Calculated properties

Task: estimate the r2SCAN result for RbScSe2 (R-3m).
Answer: crystal density 4.34 g/cm³, signed distance to the hull of all other phases (positive above) -48 meV atom⁻¹ and cohesive energy 4.31 eV/atom

Task: estimate the r2SCAN result for KSrNb2O6 (P4/mmm).
Answer: minimum principal-axis plasma energy ħω_p,min 3.70 eV and solar absorptance of a flat surface 54 %

Q: What does r2SCAN, of the electrons alone, at long wavelengths give for Cs2LiGaF6 (Fm-3m)?
A: The index of refraction (n) is 1.527 and the birefringence Δn is 0.000.

Task: estimate the r2SCAN+rVV10 result for Ti3Mo3Ge2 (R32).
Answer: site magnetic moment (max.) 0.24 Bohr magnetons, magnetization 0.10 T, modulus of the electron spin polarization P(E_F) 8 % and ferromagnetic stabilization energy relative to the lowest competing magnetic order 11 meV per magnetic atom